First-principles data

[a learned potential, on slabs that it relaxed and DFT didn't] Sn2HgLiP2 [No. 164], face: (0 0 1): Wulff-averaged surface energy from slabs optimized by a machine learning interatomic potential without DFT relaxation = 0.67 J/m², relative area of the predominant {hkl} family on the equilibrium crystal shape (ECS), from MLIP-optimized slabs without DFT reoptimization = 33 %, Wulff shape flatness (MLIP-relaxed slabs, no DFT relaxation) = 1.28, elongation of the Wulff construction from slabs optimized with a machine learning interatomic potential but not with DFT = 1, equilibrium morphology sphericity (slabs optimised by ML potential, not by DFT) = 0.95, area fraction of {001} facets in the Wulff shape (MLIP-relaxed slabs, no DFT relaxation) = 16 %
[a learned potential, on slabs that it relaxed and DFT didn't] HfBiS3Cl [No. 62]: Wulff-averaged surface energy from slabs optimized by a machine learning interatomic potential without DFT relaxation = 0.22 J/m², relative area of the predominant {hkl} family on the equilibrium crystal shape (ECS), from MLIP-optimized slabs without DFT reoptimization = 64 %, Wulff shape flatness (MLIP-relaxed slabs, no DFT relaxation) = 1.08, elongation of the Wulff construction from slabs optimized with a machine learning interatomic potential but not with DFT = 2.99, equilibrium morphology sphericity (slabs optimised by ML potential, not by DFT) = 0.76
[a learned potential, on slabs that it relaxed and DFT didn't] quadruple perovskite Fe4Cu3LaO12: Wulff-averaged surface energy from slabs optimized by a machine learning interatomic potential without DFT relaxation = 1.43 J/m², relative area of the predominant {hkl} family on the equilibrium crystal shape (ECS), from MLIP-optimized slabs without DFT reoptimization = 57 %, Wulff shape flatness (MLIP-relaxed slabs, no DFT relaxation) = 1, elongation of the Wulff construction from slabs optimized with a machine learning interatomic potential but not with DFT = 1, equilibrium morphology sphericity (slabs optimised by ML potential, not by DFT) = 0.96
[a learned potential, on slabs that it relaxed and DFT didn't] Sc3B2C3 [Cmmm]: Wulff-averaged surface energy from slabs optimized by a machine learning interatomic potential without DFT relaxation = 1.03 J/m², relative area of the predominant {hkl} family on the equilibrium crystal shape (ECS), from MLIP-optimized slabs without DFT reoptimization = 95 %, Wulff shape flatness (MLIP-relaxed slabs, no DFT relaxation) = 1.04, elongation of the Wulff construction from slabs optimized with a machine learning interatomic potential but not with DFT = 1.46, equilibrium morphology sphericity (slabs optimised by ML potential, not by DFT) = 0.84
[a learned potential, on slabs that it relaxed and DFT didn't] Ta2O5 [C2/m]: Wulff-averaged surface energy from slabs optimized by a machine learning interatomic potential without DFT relaxation = 1.00 J/m², relative area of the predominant {hkl} family on the equilibrium crystal shape (ECS), from MLIP-optimized slabs without DFT reoptimization = 43 %, Wulff shape flatness (MLIP-relaxed slabs, no DFT relaxation) = 2.01, elongation of the Wulff construction from slabs optimized with a machine learning interatomic potential but not with DFT = 1.44, equilibrium morphology sphericity (slabs optimised by ML potential, not by DFT) = 0.79
[a learned potential, on slabs that it relaxed and DFT didn't] Na2Sr4Zn5Si5 [R3m]: Wulff-averaged surface energy from slabs optimized by a machine learning interatomic potential without DFT relaxation = 0.38 J/m², relative area of the predominant {hkl} family on the equilibrium crystal shape (ECS), from MLIP-optimized slabs without DFT reoptimization = 75 %, Wulff shape flatness (MLIP-relaxed slabs, no DFT relaxation) = 5.56, elongation of the Wulff construction from slabs optimized with a machine learning interatomic potential but not with DFT = 1, equilibrium morphology sphericity (slabs optimised by ML potential, not by DFT) = 0.58
[a learned potential, on slabs that it relaxed and DFT didn't] Ti19Ge4N16 [R-3m]: Wulff-averaged surface energy from slabs optimized by a machine learning interatomic potential without DFT relaxation = 1.98 J/m², relative area of the predominant {hkl} family on the equilibrium crystal shape (ECS), from MLIP-optimized slabs without DFT reoptimization = 41 %, Wulff shape flatness (MLIP-relaxed slabs, no DFT relaxation) = 1.9, elongation of the Wulff construction from slabs optimized with a machine learning interatomic potential but not with DFT = 1, equilibrium morphology sphericity (slabs optimised by ML potential, not by DFT) = 0.87
[a learned potential, on slabs that it relaxed and DFT didn't] AlHfTe [P4/nmm]: Wulff-averaged surface energy from slabs optimized by a machine learning interatomic potential without DFT relaxation = 0.91 J/m², relative area of the predominant {hkl} family on the equilibrium crystal shape (ECS), from MLIP-optimized slabs without DFT reoptimization = 44 %, Wulff shape flatness (MLIP-relaxed slabs, no DFT relaxation) = 2.1, elongation of the Wulff construction from slabs optimized with a machine learning interatomic potential but not with DFT = 1, equilibrium morphology sphericity (slabs optimised by ML potential, not by DFT) = 0.85
[a learned potential, on slabs that it relaxed and DFT didn't] Sn2HgCaP2 [No. 164], face: (0 0 1): Wulff-averaged surface energy from slabs optimized by a machine learning interatomic potential without DFT relaxation = 0.40 J/m², relative area of the predominant {hkl} family on the equilibrium crystal shape (ECS), from MLIP-optimized slabs without DFT reoptimization = 38 %, Wulff shape flatness (MLIP-relaxed slabs, no DFT relaxation) = 1.67, elongation of the Wulff construction from slabs optimized with a machine learning interatomic potential but not with DFT = 1, equilibrium morphology sphericity (slabs optimised by ML potential, not by DFT) = 0.84, area fraction of {001} facets in the Wulff shape (MLIP-relaxed slabs, no DFT relaxation) = 35 %
[a learned potential, on slabs that it relaxed and DFT didn't] Ni4LiO8 [No. 12]: Wulff-averaged surface energy from slabs optimized by a machine learning interatomic potential without DFT relaxation = 0.83 J/m², relative area of the predominant {hkl} family on the equilibrium crystal shape (ECS), from MLIP-optimized slabs without DFT reoptimization = 54 %, Wulff shape flatness (MLIP-relaxed slabs, no DFT relaxation) = 3.36, elongation of the Wulff construction from slabs optimized with a machine learning interatomic potential but not with DFT = 1.02, equilibrium morphology sphericity (slabs optimised by ML potential, not by DFT) = 0.72
[a learned potential, on slabs that it relaxed and DFT didn't] barium platinate [No. 61]: Wulff-averaged surface energy from slabs optimized by a machine learning interatomic potential without DFT relaxation = 0.89 J/m², relative area of the predominant {hkl} family on the equilibrium crystal shape (ECS), from MLIP-optimized slabs without DFT reoptimization = 48 %, Wulff shape flatness (MLIP-relaxed slabs, no DFT relaxation) = 1.05, elongation of the Wulff construction from slabs optimized with a machine learning interatomic potential but not with DFT = 2.94, equilibrium morphology sphericity (slabs optimised by ML potential, not by DFT) = 0.81
[a learned potential, on slabs that it relaxed and DFT didn't] WCd2BaN4 [No. 121], face: (0 0 1): Wulff-averaged surface energy from slabs optimized by a machine learning interatomic potential without DFT relaxation = 1.14 J/m², relative area of the predominant {hkl} family on the equilibrium crystal shape (ECS), from MLIP-optimized slabs without DFT reoptimization = 86 %, Wulff shape flatness (MLIP-relaxed slabs, no DFT relaxation) = 1.14, elongation of the Wulff construction from slabs optimized with a machine learning interatomic potential but not with DFT = 1, equilibrium morphology sphericity (slabs optimised by ML potential, not by DFT) = 0.89, area fraction of {001} facets in the Wulff shape (MLIP-relaxed slabs, no DFT relaxation) = 7 %